{"formula": "C14H14INO", "sg": "P21", "xc": "r2SCAN+rVV10", "modulus of the nitrogen nuclear quadrupole coupling e²Qq/h [MHz]": 2.90, "maximum nitrogen nuclear quadrupole resonance (NQR) frequency [MHz]": 2.45, "zz component of the I electric-field-gradient tensor in its principal axis system [×10²¹ V/m²]": 107, "asymmetry parameter of the electric field gradient at I": 0.05, "modulus of the iodine nuclear quadrupole coupling e²Qq/h [MHz]": 1774, "maximum iodine nuclear quadrupole resonance (NQR) frequency [MHz]": 532}
{"formula": "rhombohedral LuBiO3", "sg": "R3c", "xc": "r2SCAN shifted to the HSE06 gap with spin–orbit coupling", "RI at 589 nm (polarization ⊥ c)": 2.31, "refractive index along the c axis at 589 nm": 2.26}
{"formula": "orthorhombic La3GaTe6", "sg": "Cmc21", "xc": "r2SCAN+rVV10", "average volume per atom [A^3/atom]": 35.8}
{"formula": "monoclinic Sr3La2N4", "sg": "C2/m", "xc": "r2SCAN", "elastic constant C11 [GPa]": 98.2, "elastic constant C12 [GPa]": 19.0, "elastic constant C13 [GPa]": 36.7, "elastic constant C22 [GPa]": 117, "elastic constant C23 [GPa]": 33.4, "elastic constant C33 [GPa]": 90.5}
{"formula": "orthorhombic Ca4FeN4", "sg": "Ibca", "xc": "r2SCAN", "Bader partial charge averaged over Ca sites [e]": 1.44, "Bader partial charge averaged over Fe sites [e]": 0.93, "Bader partial charge averaged over N sites [e]": -1.67}
{"formula": "monoclinic Pt3BBi", "sg": "C2/m", "xc": "r2SCAN", "(ρλ)_max (worst transport axis) [×10⁻¹⁶ Ω m²]": 16.8}
{"formula": "tetragonal SrYMg2", "sg": "P4/mmm", "xc": "r2SCAN", "imaginary part of the dielectric constant due to interband transitions at 0.5 eV": 58, "imaginary part of the dielectric constant due to interband transitions at 0.75 eV": 41, "imaginary part of the dielectric constant due to interband transitions at 1 eV": 21, "imaginary part of the dielectric constant due to interband transitions at 1.25 eV": 18, "imaginary part of the dielectric constant due to interband transitions at 1.5 eV": 15, "imaginary part of the dielectric constant due to interband transitions at 2 eV": 9.3}
{"formula": "Ni(BrO4)2·6H2O", "sg": "P-3", "xc": "r2SCAN+rVV10", "Bader partial charge averaged over Ni sites [e]": 1.37, "Bader partial charge averaged over H sites [e]": 0.64, "Bader partial charge averaged over Br sites [e]": 2.80, "Bader partial charge averaged over O sites [e]": -1.04}
{"formula": "K2UPu2Se6", "sg": "C2/m", "xc": "HSE06", "calculated bandgap [eV]": 1.84}
{"formula": "tetragonal Ca2Mg3", "sg": "P4/mmm", "xc": "r2SCAN", "ΔHf [eV/atom]": -0.05}
{"formula": "trigonal NiVBr6", "sg": "P-31m", "xc": "r2SCAN+U+rVV10", "mh* (ab plane) [mₑ]": 1.6, "effective hole mass along the crystallographic c axis [mₑ]": 2.0}
{"formula": "rhombohedral Y8Ge3TeSe4", "sg": "R-3m", "xc": "r2SCAN+rVV10", "shortest Y–Ge distance [Å]": 2.86, "shortest Y–Se distance [Å]": 2.87, "shortest Y–Te distance [Å]": 3.00}
{"formula": "tetragonal RhPt2Al3", "sg": "P4/mmm", "xc": "r2SCAN", "remark": "metallic, and in good metals electrons carry most of the heat", "ratio of bulk modulus to shear modulus": 4.29, "longitudinal sound velocity [km s⁻¹]": 4.90, "S-wave velocity VS [km s⁻¹]": 2.06, "Debye velocity [km s⁻¹]": 2.33, "θD [K]": 288, "minimum phonon thermal conductivity [W/mK]": 0.86}
{"formula": "monoclinic CaAuSi2", "sg": "P21/m", "xc": "r2SCAN", "average volume per atom [A^3/atom]": 19.6}
{"formula": "monoclinic Gd(HF)(BF4)2F", "sg": "P21/m", "xc": "r2SCAN", "ΔHf [eV/atom]": -3.26}
{"formula": "Eu2CuO4", "sg": "I4/mmm", "xc": "r2SCAN", "ΔHf [eV/atom]": -2.48}
{"formula": "tetragonal TaRh3Zn2", "sg": "P4/mmm", "xc": "r2SCAN", "unscreened Drude plasma energy [eV]": 2.89, "minimum unscreened ħω_p over polarizations [eV]": 2.76, "energy of the lowest-lying plasmon [eV]": 13.64, "solar absorptance αs (opaque) [%]": 46, "luminous transmittance T_lum for a 10 nm thin film [%]": 26, "width of the energy range where the principal components of Re ε differ in sign [eV]": 0.00}
{"formula": "orthorhombic RhPdZnIn", "sg": "Pmmm", "xc": "r2SCAN", "optical dielectric constant (real part, 633 nm)": -3.7, "absorptive part ε2 of the complex permittivity for 633 nm light": 17}
{"formula": "Ca2Al3", "sg": "Fdd2", "xc": "r2SCAN", "bulk elastic modulus [GPa]": 47}
{"formula": "tetragonal Y4CoAg3", "sg": "P4/mmm", "xc": "r2SCAN", "ΔHf [eV/atom]": -0.27}
{"formula": "orthorhombic Mg6ZrSn", "sg": "Amm2", "xc": "r2SCAN", "(ρλ)_max (worst transport axis) [×10⁻¹⁶ Ω m²]": 23.3}
{"formula": "orthorhombic Au5CdAl2", "sg": "Immm", "xc": "r2SCAN", "CIE 1976 lightness": 87, "CIE a*": 5, "b*": 6, "C*ab": 8}
{"formula": "rhombohedral La2BiSb", "sg": "R-3m", "xc": "r2SCAN+rVV10", "CIE 1976 lightness": 67, "CIE a*": -1, "b*": -2, "C*ab": 2}
{"formula": "TlNiInCl6", "sg": "P312", "xc": "HSE06", "calculated minimum direct band gap [eV]": 3.90, "calculated band gap in the presence of spin-orbit coupling [eV]": 3.78}